{"compound": "rhombohedral AuSbO2", "space_group": "R-3m", "method": "GGA-PBEsol", "remark": "doubtful", "density of states within about 0.2 eV of the Fermi level [states/eV per atom]": 0.070}
{"compound": "rhombohedral CdSiSeTe2", "space_group": "R3m", "system": "-1.2% (0001) biaxial strain", "method": "DFT-LDA", "remark": "doubtful: the k-mesh, or the interpolation on it, may be too coarse", "density of states within about 0.2 eV of the Fermi level [states/eV per atom]": 0.373}
{"compound": "tetragonal AgCuIn4", "space_group": "I422", "system": "uniaxially strained by +2% along [001]", "method": "GGA-PBEsol", "density of states within about 0.2 eV of the Fermi level [states/eV per atom]": 0.394, "uniaxial stress, positive in tension [GPa]": 0.492}
{"compound": "tetragonal NbTaAl6", "space_group": "P4/mmm", "system": "at a pressure of 16 GPa", "method": "GGA-PBEsol", "density of states within about 0.2 eV of the Fermi level [states/eV per atom]": 0.135}
{"compound": "tetragonal SrCaRu2O6", "space_group": "I-42m", "method": "GGA-PBEsol", "density of states within about 0.2 eV of the Fermi level [states/eV per atom]": 0.590, "spin polarisation near the Fermi level [%]": -22.07, "largest spin moment on one atom [μB]": 0.855}
{"compound": "tetragonal Li2PbNBi", "space_group": "P4mm", "method": "MS2", "density of states within about 0.2 eV of the Fermi level [states/eV per atom]": 0.106}
{"compound": "tetragonal KCrAs", "space_group": "P4/nmm", "method": "r²SCAN", "density of states within about 0.2 eV of the Fermi level [states/eV per atom]": 0.667, "largest spin moment on one atom [μB]": 2.874}
{"compound": "orthorhombic CoAuC2", "space_group": "Amm2", "method": "GGA-PBE", "remark": "doubtful", "density of states within about 0.2 eV of the Fermi level [states/eV per atom]": 0.704}